Calculated properties

Q: What does r²SCAN+U give for the (01-12) surface of BaNi2(AsO4)2 (space group R-3)?
A: The surface energy is 0.74 J/m².

Q: What does r²SCAN give for the (110) facet of Fe-Co-Ga compound Fe₄CoGa (space group P4/mmm)?
A: The surface energy is 2.00 J/m².

Q: What does r²SCAN+rVV10 give for the (001) facet of Ta₃Se₂ (tantalum selenide) (space group I4/mmm)?
A: The surface energy is 0.25 J/m².

Q: What does r²SCAN give for the (010) facet of Sc₃Co₂Ge₃ (scandium cobalt germanide) (space group Cmcm)?
A: The surface energy is 1.15 J/m².

Task: estimate the r²SCAN result for the (001) facet of iron monoaluminide (FeAl) (space group P4/mmm).
Answer: surface energy 2.54 J/m²

Task: estimate the r²SCAN+rVV10 result for the La₃SiTe₂ (102) surface (space group Fddd).
Answer: surface energy 0.83 J/m²

Q: What does r²SCAN give for the (100) surface of delta-TaN (space group Fm-3m)?
A: The surface energy is 1.18 J/m².

Q: What does r²SCAN+rVV10 give for the (013) facet of RbPb₂F₅ (rubidium lead fluoride) (space group Immm)?
A: The surface energy is 0.24 J/m².

Task: estimate the r²SCAN result for the (10-1) surface of Tb3Rh7Si4 (space group C2/m).
Answer: surface energy 1.84 J/m²

Task: estimate the r²SCAN result for the (210) surface of BaSrYNbO6 (space group F-43m).
Answer: surface energy 1.24 J/m²

Q: What does r²SCAN give for the (100) facet of strontium lutetium oxide (SrLu₂O₄) (space group Pnma)?
A: The surface energy is 1.22 J/m².

Task: estimate the r²SCAN result for the D022 TaNi₃ (111) surface (space group I4/mmm) (spin-unpolarized).
Answer: surface energy 2.84 J/m²

Q: What does r²SCAN give for the (113) surface of FePd5As (space group P4/mmm)?
A: The surface energy is 1.44 J/m².

Task: estimate the r²SCAN result for the (103) surface of YCoNi (space group Imma).
Answer: surface energy 1.59 J/m²

Task: estimate the r²SCAN result for the (01-12) surface of PbMgO3 (space group R3c) (remark: may be polar).
Answer: surface energy 1.48 J/m²

Task: estimate the r²SCAN result for the (0001) facet of Pt-Ag compound PtAg₂ (space group P-3m1).
Answer: surface energy 1.09 J/m²

Task: estimate the r²SCAN result for the (0001) facet of TiVO₃ (titanium vanadium oxide) (space group R3c) (remark: may be polar).
Answer: surface energy 1.71 J/m²

Q: What does r²SCAN give for the (0001) surface of ilmenite-type LiNbO3 (space group R-3)?
A: The surface energy is 0.33 J/m².

Task: estimate the r²SCAN result for the (110) surface of Fe3Sn7 (space group Im-3m).
Answer: surface energy 0.63 J/m²

Task: estimate the r²SCAN result for the (10-11) surface of Sr4Ni3O9 (space group P321) (remark: may be polar).
Answer: surface energy 1.14 J/m²

Task: estimate the r²SCAN result for the BaAl₂GeS₆ (010) surface (space group P1).
Answer: surface energy 0.46 J/m²

Task: estimate the r²SCAN+rVV10 result for the (0001) surface of Bi8Se3 (space group R-3m).
Answer: surface energy 0.26 J/m²

Task: estimate the r²SCAN result for the ordered Ga₀.₅Al₀.₅As₀.₅P₀.₅ (11-26) surface (space group R3m).
Answer: surface energy 1.07 J/m²

Q: What does r²SCAN give for the (350) facet of Cs-Pd-Bi compound Cs₂PdBi₂ (space group Cmcm)?
A: The surface energy is 0.19 J/m².